DFT results

ordered Sc0.5Ga0.5N [#166], -1% uniaxial strain along [0001]; PBEsol (remark: without LO-TO splitting); top zone-centre optical mode 642 cm⁻¹
B2 CoGa, +6.75% shear strain between [001] and [110]; optB88-vdW (remark: without LO-TO splitting); top zone-centre optical mode 270 cm⁻¹
La2O5Si [#141]; PBEsol (remark: without LO-TO splitting); top zone-centre optical mode 844 cm⁻¹
ordered SrS0.5Te0.5 [#166]; PET-OMAD-S (machine-learned potential) (remark: without LO-TO splitting); top zone-centre optical mode 191 cm⁻¹
CoFeSi2Sr [#119]; PBEsol (remark: without LO-TO splitting); top zone-centre optical mode 421 cm⁻¹
Au2InSb [#166], +2.4% uniaxial strain along [1-100]; r2SCAN (remark: without LO-TO splitting); top zone-centre optical mode 124 cm⁻¹
Cd2HgBe2S5 [R3m]; HSE06 (remark: without LO-TO splitting); top zone-centre optical mode 643 cm⁻¹
V2Pd8NiRu [C2/m], +2.4% uniaxial strain along [010]; r2SCAN (remark: without LO-TO splitting); top zone-centre optical mode 240 cm⁻¹
CsSnH [Ama2]; HSE06 (remark: without LO-TO splitting); top zone-centre optical mode 1569 cm⁻¹
Pb2Se4TeZn3 [#160]; PBEsol (remark: without LO-TO splitting); top zone-centre optical mode 210 cm⁻¹
SrGaN [P4/nmm]; MACE-MPA-0 (machine-learned potential) (remark: without LO-TO splitting); top zone-centre optical mode 617 cm⁻¹
layered hexagonal MgMoN2, +1.6% uniaxial strain along [11-20]; r2SCAN (remark: without LO-TO splitting); top zone-centre optical mode 788 cm⁻¹
In2Na2Se3Te [#5], on the lattice of Ag2In2TeSe3; MACE-MPA-0 (machine-learned potential) (remark: without LO-TO splitting); top zone-centre optical mode 236 cm⁻¹
Cu3S4V [#215]; PBEsol (remark: without LO-TO splitting); top zone-centre optical mode 421 cm⁻¹
HfSe2Te2Zr [#164]; r²SCAN+D3(BJ) (remark: without LO-TO splitting); top zone-centre optical mode 248 cm⁻¹
HfAu2 [P6/mmm]; PBEsol (remark: without LO-TO splitting); top zone-centre optical mode 172 cm⁻¹